When the transition state of the gas-phase ligand exchange Ru(Me-amd)2(CO)2 + AlH3 → RuH(Me-amd)(CO)2 + AlH2(Me-amd) (singlet path, step 1 of 2; Me-amd: N,N'-dimethylacetamidinate) is calculated with ωB97X-D3(BJ), the Ru-N distance (bond that the reaction breaks) is 2.08 Å, the Ru-N Mayer bond order (bond that the reaction breaks) is 0.67, the Al-H distance (bond that the reaction breaks) is 1.63 Å, the Al-H Mayer bond order (bond that the reaction breaks) is 0.80, the Ru-H distance (bond that the reaction forms) is 2.61 Å and the Ru-H Mayer bond order (bond that the reaction forms) is 0.11.
When the gas-phase reaction Ru(cyclo[CHCHCHCHN])(EtCp) + Si(OH)(OSiH3)3 → Ru(EtCp)(OH) + Si(OSiH3)3(cyclo[NCHCHCHCH]) (second reactant: a molecular model of a lone silanol; surface modeled: silica) is calculated with ωB97X-D3(BJ), the Ru-N distance (reacting bond in the first reactant) is 2.18 Å, the Ru-N Mayer bond order (reacting bond in the first reactant) is 0.42, the Hirshfeld charge on the Ru in the first reactant is 0.31 e, the Si-O distance (reacting bond in the second reactant) is 1.63 Å, the Si-O Mayer bond order (reacting bond in the second reactant) is 1.34 and the Hirshfeld charge on the Si at the reaction site in the second reactant is 0.61 e.